DFT results

orthorhombic KLaSn2O6 [Imm2] was studied in hybrid DFT (HSE06), where its average volume per atom equals 13.2 Å³/atom.
Within MEAM (force field), L10 VPt (+1% (001) biaxial strain) is found to have an E_strain of 7.032 meV/atom and a half-trace of the in-plane stress tensor (compression negative) of 8.098 GPa.
Within LAK, cubic PdAl2 [Fm-3m] is found to have a ΔH_f of -0.50 eV per atom.
Within hybrid DFT (HSE06), LiPd2Sn [Fm-3m] (on the lattice of ZrPd2Sn) is found to have a lowest ω_opt(Γ) (< 0 if imaginary) of 64.91 cm^-1.
trigonal Rh3Zn2Sb [P-3m1] was studied in PET-OMat-S (machine-learned potential), where its Hill shear modulus equals 42.39 GPa, its Young's modulus (Voigt–Reuss–Hill average) equals 116.9 GPa, its C11 equals 240.7 GPa, its C12 equals 130.7 GPa, its C13 equals 113.8 GPa and its C33 equals 245.5 GPa.
monoclinic Zn2Hg4TeSe5 [Cm] was studied in DFT (r2SCAN), where its average volume per atom equals 28.0 Å³/atom.
rhombohedral Au3VS3Se [R3m] was studied in vdW-DF3-opt1, where its ΔH_f equals -0.27 eV per atom.
monoclinic Hf2TiS5Se [Cm] was studied in r2SCAN+D3(BJ), where its lattice parameter along the a axis equals 13.24 Å, its length of lattice vector b equals 3.585 Å, its c equals 8.604 Å, its mass per unit volume equals 5.450 g/cc, its ⟨d_NN⟩ equals 2.494 Å and its β (conventional cell) equals 106.0 °.
Within DFT-PBEsol, Pb2ScNbO6 [P4/mmm] is found to have an average volume per atom of 13.3 Å³/atom.
AgCuF6 [P312] was studied in HISS, where its lowest ω_opt(Γ) (< 0 if imaginary) equals 149.9 cm^-1.
Within PBEsol+DMFT, hexagonal WV2C2Si [P6_3/mmc] is found to have a highest long-lived on-site d-electron moment in the paramagnetic (PM) phase of 0.240 μB, a maximum short-time (τ = 0) d-shell moment of 1.804 μB and an effective mass enhancement of 1.205.
Within BLYP, half-Heusler ZrRhSb is found to have an average volume per atom of 22.3 Å³/atom.
Pt2Al [Cmc21] was studied in hybrid DFT (HSE06) (remark: without LO-TO splitting), where its highest Γ-point phonon frequency equals 359 cm^-1.
Within hybrid DFT (HSE06), MgSiO3 post-perovskite [Cmcm] is found to have a calculated band-gap energy of 7.02 eV. Experiment gives MgSiO3 (enstatite, Pbca) a band gap of 8.8 eV (300 K, normal-incidence specular reflectance).
hexagonal YNiGa [P6_3/mmc] was studied in DFT-PBEsol, where its C44 equals 44.62 GPa, its Poisson's ratio (Voigt–Reuss–Hill average) equals 0.352, its longitudinal sound speed in the polycrystalline material equals 4.515 km s⁻¹, its polycrystalline transverse sound velocity equals 2.158 km s⁻¹ and its θ_D^el equals 276.2 K.
tetragonal ScNbMoGa [P4mm] (+0.5% (110) biaxial strain) was studied in optB88-vdW, where its electronic density of states near the Fermi level (within about 0.2 eV) equals 0.721 states/eV per atom, its average Fermi velocity equals 3.027 10⁵ m/s, its E_strain equals 0.500 meV/atom and its half-trace of the in-plane stress tensor (compression negative) equals 0.904 GPa.